Crystal, Space group, Case, Theory, Longitudinal elastic modulus (AMSET input) [GPa]
trigonal In2SnSe4, P-3m1, "temperature: 600, bands: hse06, carriers: holes, doping: 19", strained cells' stresses (r2SCAN), 39
Zn2AuInSn2Te8, P-4, "temperature: 600, bands: hse06, carriers: electrons, doping: 19", strained cells' stresses (r2SCAN+rVV10), 53
BaSe2, C2/c, "temperature: 600, bands: hse06, carriers: electrons, doping: 19", strained cells' stresses (r2SCAN+rVV10), 53
trigonal LiBa6ScTe4S6, P-3, "temperature: 600, bands: hse06, carriers: electrons, doping: 19", strained cells' stresses (r2SCAN+rVV10), 52
tetragonal AuAlSiTe4, I-4, "temperature: 600, bands: hse06, carriers: holes, doping: 19", strained cells' stresses (r2SCAN+rVV10), 70
rhombohedral K4Sn2Sb2BrCl, R3m, "temperature: 600, bands: hse06, carriers: electrons, doping: 19", strained cells' stresses (r2SCAN+rVV10), 42
tetragonal MgCd4Te5, I-4m2, -, strained cells' stresses (r2SCAN+rVV10), 59
monoclinic CuAsTe, C2/c, "temperature: 600, bands: hse06, carriers: electrons, doping: 19", strained cells' stresses (r2SCAN+rVV10), 57
rhombohedral LuSbTe3, R-3m, "temperature: 600, bands: hse06, carriers: holes, doping: 19", strained cells' stresses (r2SCAN+rVV10), 52
orthorhombic Y3GaTe6, Cmc21, "temperature: 900, bands: hse06, carriers: holes, doping: 19", strained cells' stresses (r2SCAN), 71
hexagonal KGeSb, P63mc, "temperature: 300, bands: hse06, carriers: electrons, doping: 19", strained cells' stresses (r2SCAN+rVV10), 57
HfSnSe3, Pnma, "temperature: 600, bands: hse06, carriers: electrons, doping: 19", strained cells' stresses (r2SCAN+rVV10), 52